{"compound": "trigonal WMoSi2C4", "space_group": "P3m1", "method": "GGA-PBEsol", "density of states N(E) averaged over approximately EF ± 0.2 eV [states/eV per atom]": 0.395}
{"compound": "rhombohedral In4P2NSb", "space_group": "R3m", "method": "r²SCAN", "density of states N(E) averaged over approximately EF ± 0.2 eV [states/eV per atom]": 0.107}
{"compound": "Mn3Sn", "space_group": "P63/mmc", "system": "+1% biaxial strain in the (0001) plane, other dimensions held", "method": "GGA-PBEsol", "remark": "doubtful", "density of states N(E) averaged over approximately EF ± 0.2 eV [states/eV per atom]": 0.963, "spin polarisation near the Fermi level [%]": 11.44}
{"compound": "hexagonal LaY2", "space_group": "P-6m2", "system": "+1.2% uniaxial strain along [11-20]", "method": "GGA-PBEsol", "density of states N(E) averaged over approximately EF ± 0.2 eV [states/eV per atom]": 1.821, "strain energy [meV/atom]": 0.656, "σ (uniaxial, tension positive) [GPa]": 0.597}
{"compound": "tetragonal SnNiPF", "space_group": "P4/mmm", "system": "at 12 GPa", "method": "GGA-PBE", "density of states N(E) averaged over approximately EF ± 0.2 eV [states/eV per atom]": 0.838, "avg. Fermi velocity vF [10⁵ m/s]": 2.658, "spin polarisation near the Fermi level [%]": -76.10, "maximum local spin moment [μ_B]": 0.620}
{"compound": "tetragonal Ba2ZrTe4", "space_group": "I4/mmm", "system": "-2.4% biaxial strain in the (001) plane", "method": "GGA-PBEsol", "remark": "doubtful", "density of states N(E) averaged over approximately EF ± 0.2 eV [states/eV per atom]": 0.081}
{"compound": "CoAg2Al5", "space_group": "P-3m1", "system": "+0.8% uniaxial strain along [0001]", "method": "GGA-PBE", "density of states N(E) averaged over approximately EF ± 0.2 eV [states/eV per atom]": 0.438, "spin polarisation near the Fermi level [%]": -3.50, "maximum local spin moment [μ_B]": 0.666, "strain energy [meV/atom]": 0.423, "σ (uniaxial, tension positive) [GPa]": 1.035}
{"compound": "W3GeSi5", "space_group": "Cm", "system": "+1.5% uniaxial strain along [010]", "method": "GGA-PBE", "remark": "doubtful", "density of states N(E) averaged over approximately EF ± 0.2 eV [states/eV per atom]": 0.100}
{"compound": "orthorhombic Ba4AlSn3", "space_group": "Pmm2", "method": "RPBE", "density of states N(E) averaged over approximately EF ± 0.2 eV [states/eV per atom]": 0.471}
{"compound": "B1 LaAs", "system": "-0.5% uniaxial strain along [111]", "method": "WC", "remark": "doubtful", "density of states N(E) averaged over approximately EF ± 0.2 eV [states/eV per atom]": 0.114}
{"compound": "fcc Pt", "method": "GGA-PBE", "density of states N(E) averaged over approximately EF ± 0.2 eV [states/eV per atom]": 1.902, "avg. Fermi velocity vF [10⁵ m/s]": 4.073, "arithmetic mean of the Voigt and Reuss shear moduli [GPa]": 54.63, "isotropic Young's modulus in the Voigt–Reuss–Hill (VRH) scheme [GPa]": 152.8, "single-crystal elastic constant C11 [GPa]": 307.9, "single-crystal elastic constant C12 [GPa]": 221.0, "measured": "shear modulus 64 GPa (approximate, depends on sample preparation), Young's modulus 168 GPa (isotropic), C11 346.7 GPa (single crystal, 300 K), C12 251 GPa (fcc)"}
{"compound": "cubic LiRhSc2", "space_group": "Fm-3m", "method": "r²SCAN", "density of states N(E) averaged over approximately EF ± 0.2 eV [states/eV per atom]": 0.605, "avg. Fermi velocity vF [10⁵ m/s]": 4.130}
{"compound": "rhombohedral ZrWTi2C4", "space_group": "R-3m", "system": "-3% biaxial strain in the (0001) plane", "method": "revPBE", "density of states N(E) averaged over approximately EF ± 0.2 eV [states/eV per atom]": 0.246}
{"compound": "monoclinic HfPtSe4", "space_group": "P2/m", "system": "at 8 GPa", "method": "PBE+D3(BJ)", "remark": "doubtful", "density of states N(E) averaged over approximately EF ± 0.2 eV [states/eV per atom]": 0.167}
{"compound": "orthorhombic BaSrRu2O6", "space_group": "Imm2", "system": "+3% uniaxial strain along [010]", "method": "LAK", "density of states N(E) averaged over approximately EF ± 0.2 eV [states/eV per atom]": 0.250, "spin polarisation near the Fermi level [%]": -93.17, "maximum local spin moment [μ_B]": 1.375}
{"compound": "hexagonal HfSSe", "space_group": "P-6m2", "system": "at 1 GPa", "method": "optB88-vdW", "remark": "doubtful", "density of states N(E) averaged over approximately EF ± 0.2 eV [states/eV per atom]": 0.167}
{"compound": "MgPbAs2", "space_group": "P3m1", "method": "GGA-PBEsol", "density of states N(E) averaged over approximately EF ± 0.2 eV [states/eV per atom]": 0.132}
{"compound": "hexagonal Al2SbF", "space_group": "P-6m2", "method": "rev-vdW-DF2", "density of states N(E) averaged over approximately EF ± 0.2 eV [states/eV per atom]": 0.420}
{"compound": "TiCd", "space_group": "P4/nmm", "method": "GGA-PBE", "density of states N(E) averaged over approximately EF ± 0.2 eV [states/eV per atom]": 0.634, "avg. Fermi velocity vF [10⁵ m/s]": 3.451}
{"compound": "cubic RuSi2", "space_group": "Fm-3m", "system": "on the lattice of NiSi2", "method": "GGA-PBEsol", "density of states N(E) averaged over approximately EF ± 0.2 eV [states/eV per atom]": 0.610, "avg. Fermi velocity vF [10⁵ m/s]": 6.451}
{"compound": "tetragonal Ba2NbSnO6", "space_group": "P4/mmm", "system": "-1.5% biaxial strain in the (001) plane", "method": "GGA-PBE", "remark": "doubtful", "density of states N(E) averaged over approximately EF ± 0.2 eV [states/eV per atom]": 0.174, "strain energy [meV/atom]": 6.720}
{"compound": "Ag3In", "space_group": "P-3m1", "system": "+1.2% biaxial strain in the (0001) plane", "method": "LAK", "density of states N(E) averaged over approximately EF ± 0.2 eV [states/eV per atom]": 0.291, "avg. Fermi velocity vF [10⁵ m/s]": 11.72, "strain energy [meV/atom]": 1.071, "mean in-plane normal stress in the tension-positive convention [GPa]": 0.953}
{"compound": "tetragonal PbSi3", "space_group": "P-4m2", "system": "on the lattice of GeSi3", "method": "GGA-PBE", "density of states N(E) averaged over approximately EF ± 0.2 eV [states/eV per atom]": 0.060}
{"compound": "tetragonal PtNi3Al4", "space_group": "P4/mmm", "system": "-1.5% uniaxial strain along [110]", "method": "GGA-PBE", "density of states N(E) averaged over approximately EF ± 0.2 eV [states/eV per atom]": 0.421}
{"compound": "HfTaC2", "space_group": "P4/mmm", "system": "at 5 GPa", "method": "r²SCAN", "density of states N(E) averaged over approximately EF ± 0.2 eV [states/eV per atom]": 0.248}
{"compound": "alpha-NiS", "space_group": "P6_3/mmc", "system": "+2.4% biaxial strain in the (11-20) plane, other dimensions held", "method": "GGA-PBEsol", "density of states N(E) averaged over approximately EF ± 0.2 eV [states/eV per atom]": 0.652, "strain energy [meV/atom]": 13.90, "mean in-plane normal stress in the tension-positive convention [GPa]": 7.129}
{"compound": "trigonal AuPdSn2", "space_group": "P-3m1", "method": "GGA-PBEsol", "density of states N(E) averaged over approximately EF ± 0.2 eV [states/eV per atom]": 0.369, "avg. Fermi velocity vF [10⁵ m/s]": 9.410}
{"compound": "tetragonal ordered Ga0.5In0.5N", "space_group": "P4/mmm", "method": "GGA-PBEsol", "remark": "doubtful", "density of states N(E) averaged over approximately EF ± 0.2 eV [states/eV per atom]": 0.123}
{"compound": "tetragonal IrMn", "space_group": "P4/mmm", "system": "+1.5% uniaxial strain along [110]", "method": "GGA-PBEsol", "density of states N(E) averaged over approximately EF ± 0.2 eV [states/eV per atom]": 0.967, "avg. Fermi velocity vF [10⁵ m/s]": 4.908, "spin polarisation near the Fermi level [%]": 13.71}
{"compound": "trigonal PbTaCSn", "space_group": "P3m1", "method": "revPBE", "density of states N(E) averaged over approximately EF ± 0.2 eV [states/eV per atom]": 0.620, "avg. Fermi velocity vF [10⁵ m/s]": 4.415}
{"compound": "PdGe", "space_group": "F-43m", "method": "GGA-PBEsol", "density of states N(E) averaged over approximately EF ± 0.2 eV [states/eV per atom]": 0.474, "avg. Fermi velocity vF [10⁵ m/s]": 9.038}
{"compound": "tetragonal Ba2NbTiO6", "space_group": "P4/mmm", "system": "+6.75% shear strain between [100] and [001]", "method": "GGA-PBE", "density of states N(E) averaged over approximately EF ± 0.2 eV [states/eV per atom]": 0.223}